Simulation summary

The reaction Ru(tmm)(CO)3 → Ru(tmm)(CO)2* + CO (Ru(tmm)(CO)3 = tricarbonyl(trimethylenemethane)ruthenium) at a full inhibitor layer of 1,3-dimethylimidazol-2-ylidene (bound by IMe + H* → C5H9N2*; 0.7 per nm²) on SiOCH model surface of methylated a-SiO$_2$ (2.8 Si-CH$_3$/nm², 1.4 OH/nm²) (1.45 nm² supercell) was studied in HSE06-D3(BJ)//r²SCAN+rVV10 (remark: not checked against measurements; an unconfirmed saddle; one patch of a glass that a learned potential made; the slab may have a lower form), where its transition-state energy relative to the separated reactants equals 1.13 eV, its E$_a$ from the adsorbed state equals 1.71 eV and its inhibitor-induced shift in transition-state energy (inhibited minus uninhibited surface, each at its best site) equals -0.03 eV.

The reaction N-H* + Hf(NMe2)4 → N-Hf(NMe2)3* + HNMe2 (Hf(NMe2)4 = tetrakis(dimethylamido)hafnium) at a full inhibitor layer of methanesulfonic acid (bound by MeSO3H + NH2* → CH3SO3* + NH3; 3.4 per nm²) on a-Si$_3$N$_4$ with 4.3 NH$_2$/nm² and 4.3 NH/nm² (1.16 nm² supercell) was studied in rev-vdW-DF2//r²SCAN+rVV10 (remark: not checked against measurements; its edge-sharing tetrahedra may be unusually reactive; one patch of a glass that a learned potential made; the slab has a lower form), where its transition-state energy relative to the separated reactants equals 1.71 eV, its E$_a$ from the adsorbed state equals 2.40 eV, its inhibitor-induced shift in transition-state energy (inhibited minus uninhibited surface, each at its best site) equals 2.34 eV, its ΔE$_{rxn}$ (separated reactants → adsorbed products) equals 1.72 eV and its ΔE$_{rxn}$ (separated reactants → separated products) equals 0.17 eV.

Within r²SCAN+rVV10, the reaction Mo(MeCp)(CO)2(NO) → Mo(MeCp)(CO)(NO)* + CO (Mo(MeCp)(CO)2(NO) = dicarbonyl(methylcyclopentadienyl)(nitrosyl)molybdenum) at a full inhibitor layer of aniline (bound by aniline + OH* → C6H6N* + H2O; 4.5 per nm²) on amorphous Al$_2$O$_3$ film surface with an areal OH density of 7.2/nm² (1.11 nm² supercell) (remark: not checked against measurements; a structure isn't fully relaxed; a surface atom is drawn up, over an unknown barrier; from a constrained structure, not a true saddle; one patch of a glass that a learned potential made; the slab has a lower form) is found to have a transition-state energy relative to the separated reactants of 5.62 eV, an E$_a$ from the adsorbed state of 6.21 eV and an inhibitor-induced shift in transition-state energy (inhibited minus uninhibited surface, each at its best site) of 5.51 eV.

Within optB88-vdW//r²SCAN+rVV10, the reaction Ti(NMe2)4 → C8H23N4Ti* + H* (by C-H scission; Ti(NMe2)4 = tetrakis(dimethylamido)titanium) at a full inhibitor layer of aniline (bound by aniline → C6H6N* + ½ H2; 1.9 per nm²), less one molecule per cell, on bare Ru(0001) (1.57 nm² cell) (remark: not checked against measurements) is found to have a transition-state energy relative to the separated reactants of -1.62 eV, an E$_a$ from the adsorbed state of 0.52 eV, an inhibitor-induced shift in transition-state energy (inhibited minus uninhibited surface, each at its best site) of 0.91 eV and a ΔE$_{rxn}$ (separated reactants → adsorbed products) of -2.56 eV.

The reaction Hf(NMe2)4 → C8H23HfN4* + H* (by C-H scission; Hf(NMe2)4 = tetrakis(dimethylamido)hafnium) at a full inhibitor layer of hexafluoroacetylacetone (enol) (bound by Hhfac → C5HO2F6* + ½ H2; 2.0 per nm²), less one molecule per cell, on bare tungsten(110) (1.48 nm² supercell) was studied in optB88-vdW//r²SCAN+rVV10 (remark: not checked against measurements), where its transition-state energy relative to the separated reactants equals -0.76 eV, its E$_a$ from the adsorbed state equals 0.71 eV, its inhibitor-induced shift in transition-state energy (inhibited minus uninhibited surface, each at its best site) equals 2.17 eV and its ΔE$_{rxn}$ (separated reactants → adsorbed products) equals -2.43 eV.